First-principles data

ordered MoSe1.25Te0.75 in P3m1, #156 by rVV10 => lowest optical phonon at the zone centre (negative if imaginary) 15.24 cm⁻¹
Ag2InGaSeTe3 in P1, #1, at 4 GPa by HSE06 => lowest optical phonon at the zone centre (negative if imaginary) 17.40 cm⁻¹
FeAu3 in Pmmn, #59 by PBEsol => lowest optical phonon at the zone centre (negative if imaginary) 50.39 cm⁻¹
PbZn3SSe3 in Cm by r2SCAN => lowest optical phonon at the zone centre (negative if imaginary) 33.16 cm⁻¹